## WRh3 (No. 194), (10-10) surface orientation, [0001] transport direction, no grain boundaries, purely diffuse surface scattering
r²SCAN + a Boltzmann size-effect model results
remark: not checked against measurements; its bulk resistivity comes from a calculation that missed its lab check
electrical resistivity as a 5 nm thin film at 295 K: 23.6 uOhm cm
electrical resistivity as a 10 nm thin film at 295 K: 21.4 uOhm cm
electrical resistivity as a 20 nm thin film at 295 K: 20.1 uOhm cm

## NiAs-type NiBi (No. 194), (0001)-oriented single crystal, current in the (0001) plane at 90° to [11-20], completely diffuse boundary scattering at the surfaces
r²SCAN + a Boltzmann size-effect model results
remark: not checked against measurements; its bulk resistivity comes from a calculation that missed its lab check
electrical resistivity as a 5 nm thin film at 295 K: 20.0 uOhm cm
electrical resistivity as a 10 nm thin film at 295 K: 14.8 uOhm cm
electrical resistivity as a 20 nm thin film at 295 K: 12.0 uOhm cm

## MoPt (Pmma), (001) top surface, current along [010], single crystal with fully diffuse surfaces
r²SCAN + a Boltzmann size-effect model results
remark: not checked against measurements; its bulk resistivity comes from a calculation that missed its lab check
electrical resistivity as a 5 nm thin film at 295 K: 16.9 uOhm cm
electrical resistivity as a 10 nm thin film at 295 K: 15.4 uOhm cm
electrical resistivity as a 20 nm thin film at 295 K: 14.5 uOhm cm

## anti-post-perovskite V3PN, (101)-oriented single crystal, current in the (101) plane at 90° to [10-1], completely diffuse boundary scattering at the surfaces
r²SCAN + a Boltzmann size-effect model results
remark: not checked against measurements; its bulk resistivity comes from a calculation that missed its lab check; the mean free path is too short for Boltzmann transport to be reliable
electrical resistivity as a 5 nm thin film at 295 K: 116 uOhm cm
electrical resistivity as a 10 nm thin film at 295 K: 104 uOhm cm
electrical resistivity as a 20 nm thin film at 295 K: 98.9 uOhm cm

## D022 TaNi3, (001)-oriented single crystal, current in the (001) plane at 90° to [100], completely diffuse boundary scattering at the surfaces
r²SCAN + a Boltzmann size-effect model results
remark: not checked against measurements; its bulk resistivity comes from a calculation that missed its lab check
electrical resistivity as a 5 nm thin film at 295 K: 18.4 uOhm cm
electrical resistivity as a 10 nm thin film at 295 K: 14.0 uOhm cm
electrical resistivity as a 20 nm thin film at 295 K: 11.5 uOhm cm

## C40 VSi2 (P6222), (10-11) top surface, current along [-12-10], single crystal with fully diffuse surfaces
r²SCAN + a Boltzmann size-effect model results
remark: not checked against measurements; its bulk resistivity comes from a calculation that missed its lab check
electrical resistivity as a 5 nm thin film at 295 K: 87.5 uOhm cm
electrical resistivity as a 10 nm thin film at 295 K: 78.2 uOhm cm
electrical resistivity as a 20 nm thin film at 295 K: 73.7 uOhm cm

## L21 Ru2NbAl, Fuchs–Sondheimer p = 0, no grain-boundary scattering, averaged over orientations
PBEsol + a Boltzmann size-effect model results
remark: not checked against measurements; its bulk resistivity comes from a calculation that missed its lab check; it has a gap in HSE06, so may be no metal
electrical resistivity as a 5 nm thin film at 295 K: 101 uOhm cm
electrical resistivity as a 10 nm thin film at 295 K: 67.6 uOhm cm
electrical resistivity as a 20 nm thin film at 295 K: 48.5 uOhm cm
electrical resistivity as a 50 nm thin film at 295 K: 35.6 uOhm cm

## half-Heusler MgNiBi (No. 216), (111) surface orientation, [10-1] transport direction, no grain boundaries, purely diffuse surface scattering
r²SCAN + a Boltzmann size-effect model results
remark: not checked against measurements; its bulk resistivity comes from a calculation that missed its lab check
electrical resistivity as a 5 nm thin film at 295 K: 22.1 uOhm cm
electrical resistivity as a 10 nm thin film at 295 K: 15.9 uOhm cm
electrical resistivity as a 20 nm thin film at 295 K: 12.7 uOhm cm